{"formula": "Cu3TeO3F3", "sg": "R3", "xc": "r2SCAN+rVV10", "volume per atom [Å³ per atom]": 12.1}
{"formula": "Mg2MoInO6", "sg": "R3", "case": "+2% biaxial strain in the (0001) plane", "xc": "MACE-MPA-0 (machine-learned potential)", "volume per atom [Å³ per atom]": 11.9}